Simulation summary

## a bilayer of α-In2Se3 (fourfold side down) on α-In2Se3 (fourfold side up) in AcBbA BcCaB stacking, sites lettered from the bottom, anions in capitals
optB86b-vdW results
remark: not checked against measurements; a layer's own planes slip at some shifts, so it may keep its form only by symmetry; sensitive to the choice of valence shells
interlayer spacing between the facing atomic planes: 3.034 Å